CeSbN [No. 129] by DFT-r2SCAN => Fermi-level DOS including spin-orbit effects 0.66 per eV per atom
PbAg2P2O7 [No. 2] by DFT-r2SCAN => ratio of bulk to shear moduli (K/G) 3.15, speed of sound (longitudinal) 2.95 km s⁻¹, vt 1.39 km s⁻¹, average speed of sound 1.57 km s⁻¹, ΘD 194 K, κph,min 0.55 W m-1 K-1
TaP4S4Cl5 [No. 2] by r2SCAN+rVV10 => mean atomic volume 25 Å³/atom
ZnPd5Sb [No. 123] by DFT-r2SCAN => orbital-resolved DOS at EF for Pd 4d (eV⁻¹ per Pd atom) 0.22, orbital-resolved DOS at EF for Zn 3d (eV⁻¹ per Zn atom) 0.012, orbital-resolved DOS at EF for Sb 5s (eV⁻¹ per Sb atom) 0.042, orbital-resolved DOS at EF for Sb 5p (eV⁻¹ per Sb atom) 0.43
U2SbO2 [No. 139] by DFT-r2SCAN => ΔEf -2.5 eV per atom
Zn2NiCe [No. 63] by DFT-r2SCAN => ΔEf -0.4 eV per atom
Ir5LaSi2 [No. 71] by DFT-r2SCAN => orbital-resolved DOS at EF for La 5d (eV⁻¹ per La atom) 0.37, orbital-resolved DOS at EF for La 4f (eV⁻¹ per La atom) 0.094, orbital-resolved DOS at EF for Ir 5d (eV⁻¹ per Ir atom) 0.76, orbital-resolved DOS at EF for Si 3p (eV⁻¹ per Si atom) 0.21
AmZnPO [R-3m] by DFT-r2SCAN => absolute value of the spin moment μS at the Am site (SOC included) 5.27 Bohr magnetons, total spin magnetic moment with spin-orbit coupling 5.83 μB per formula unit
Pa2N3H [No. 12] by DFT-r2SCAN => theoretical min. direct gap 1.89 eV, theoretical band-gap energy (incl. SOC) 1.59 eV
ZnFe7 [No. 139] by DFT-r2SCAN => plasma frequency 4.90 eV, root-mean-square Fermi velocity 4.17 ×10⁵ m/s, ρλ 11.2 ×10⁻¹⁶ Ω m², ωp,min 4.84 eV, plasma frequency along the direction where it is highest 4.92 eV, ρλ along the most favorable axis 10.8 ×10⁻¹⁶ Ω m²
Sn3Mn2O8 [No. 12] by r2SCAN + SOC => magnetic anisotropy constant K 0.089 MJ/m³, magnetic anisotropy energy (MAE) 0.047 meV per magnetic atom
Sc2MgAu4In [R-3m] by DFT-r2SCAN => elastic constant C11 170 GPa, elastic constant C12 90.5 GPa, elastic constant C13 73.7 GPa, elastic constant C33 174 GPa, elastic constant C44 29.4 GPa, elastic constant C14 -16.7 GPa
Ga5Pt2La4 [No. 10] by DFT-r2SCAN => unscreened intraband plasma energy 3.63 eV, smallest principal Drude plasma energy ħω_p 2.59 eV, lowest plasmon energy 12.96 eV, negative of the ratio of the real to the imaginary part of the permittivity at 633 nm 0.45, fraction of incident sunlight absorbed by an opaque specimen 37 %, visible transmittance T_vis at a film thickness of 10 nm 30 %
La2Pd8B [Amm2] by DFT-r2SCAN => ΔEf -0.7 eV per atom
CaBa3Si2 [No. 72] by DFT-r2SCAN => modulus of elasticity in shear 13.3 GPa, Young's modulus E 33.2 GPa, lateral contraction ratio ν 0.25, crystallographic density Dx 3.75 g/cm3, bulk modulus (K) 20.3 GPa, universal anisotropy index (5G_V/GR + KV/KR − 6) 0.80
Ti3Ta2Nb7 [Immm] by DFT-r2SCAN => interband ε2 at 0.5 eV 152, interband ε2 at 0.75 eV 74, interband ε2 at 1 eV 33, interband ε2 at 1.25 eV 23, interband ε2 at 1.5 eV 16, interband ε2 at 2 eV 12
Ca6As2NS [No. 14] by DFT-r2SCAN => orbital-resolved DOS at EF for Ca 3d (eV⁻¹ per Ca atom) 0.22, orbital-resolved DOS at EF for As 4s (eV⁻¹ per As atom) 0.014, orbital-resolved DOS at EF for As 4p (eV⁻¹ per As atom) 0.061, orbital-resolved DOS at EF for N 2p (eV⁻¹ per N atom) 0.020, orbital-resolved DOS at EF for S 3p (eV⁻¹ per S atom) 0.022
Pu3Ce4O12 [No. 2] by r2SCAN+U => orbital-resolved DOS at EF for Ce 5d (eV⁻¹ per Ce atom) 0.043, orbital-resolved DOS at EF for Ce 4f (eV⁻¹ per Ce atom) 3.57, orbital-resolved DOS at EF for Pu 6d (eV⁻¹ per Pu atom) 0.038, orbital-resolved DOS at EF for Pu 5f (eV⁻¹ per Pu atom) 2.51, orbital-resolved DOS at EF for O 2p (eV⁻¹ per O atom) 0.047
C9H9BrO [No. 14] by r2SCAN+rVV10 => electron effective mass along [001] 1.2 m_0, electron effective mass along [010] 7.3 m_0
InTlGeCl6 [No. 149] by r2SCAN+rVV10 => ΔEf -1.2 eV per atom
In2ZnSe3S [No. 1] by r2SCAN+rVV10 => mean atoms-in-molecules (AIM) basin volume for Zn 14.4 Å^3, mean atoms-in-molecules (AIM) basin volume for In 20.2 Å^3, mean atoms-in-molecules (AIM) basin volume for Se 32.5 Å^3, mean atoms-in-molecules (AIM) basin volume for S 29.6 Å^3
Ag2Te [No. 59] by DFT-r2SCAN => mean atoms-in-molecules (AIM) basin volume for Ag 21.1 Å^3, mean atoms-in-molecules (AIM) basin volume for Te 31.1 Å^3
Ga2In2Y3 [No. 12] by DFT-r2SCAN => nearest-neighbour Ga–Ga distance 2.46 Å, nearest-neighbour In–Ga distance 2.70 Å, nearest-neighbour Y–Ga distance 3.03 Å
IrRh3Y2 [No. 166] by DFT-r2SCAN => real permittivity ε′ at 633 nm -13, Im(ε) at 633 nm 30
C8H9NO4S [No. 2] by r2SCAN+rVV10 => convex hull distance ΔE_hull 206 meV atom⁻¹, cohesive energy (E_coh) 4.82 eV per atom, crystallographic density Dx 1.60 g/cm3
BiPd3Se [No. 74] by DFT-r2SCAN => Fermi-level DOS including spin-orbit effects 0.54 per eV per atom
TiTeSe [No. 12] by DFT-HSE06 => theoretical energy gap 0.0 eV
Ni4TiZr2P4 [No. 6] by DFT-r2SCAN => mean atoms-in-molecules (AIM) basin volume for Zr 12.6 Å^3, mean atoms-in-molecules (AIM) basin volume for Ti 9.7 Å^3, mean atoms-in-molecules (AIM) basin volume for Ni 12.0 Å^3, mean atoms-in-molecules (AIM) basin volume for P 18.2 Å^3
IrRu3 [No. 194] by DFT-r2SCAN => reflectance trough wavelength 670 nm, reflectivity at the dip wavelength 64 %
RaCrAs2O8 [No. 12] by r2SCAN+U => ΘCW -9.0 K
V [No. 70] by DFT-r2SCAN => interband ε2 at 0.5 eV 49, interband ε2 at 0.75 eV 40, interband ε2 at 1 eV 34, interband ε2 at 1.25 eV 32, interband ε2 at 1.5 eV 28, interband ε2 at 2 eV 27
Cd2RaSb2 [No. 164] by r2SCAN+rVV10 => mean atomic volume 33 Å³/atom